r2SCAN ΔSCF gives a technetium atom occupying an aluminum lattice site (Tc<sub>Al</sub>) in sapphire (alumina) (charge -2, atom: O with 3 Al at 1.77 to 1.89 Å and 1 Tc at 2.15 Å, 2.1 Å from the defect) (remark: such values missed their lab check) an O 1s core-level shift relative to the perfect crystal of -1.66 eV, an O 1s BE shift due to initial-state effects, relative to the perfect lattice of -1.54 eV and a screening contribution to the O 1s binding-energy shift with respect to the pristine crystal of -0.12 eV.